| crystal | space group | theory | result |
|---|---|---|---|
| Ce2CdSb4 | P-4m2 | r2SCAN+rVV10 | volume 29.1 Å³ per atom |
| Nd3Si6N11 (1 0 1) surface | P4bm | r²SCAN | surface energy 2.17 J/m² |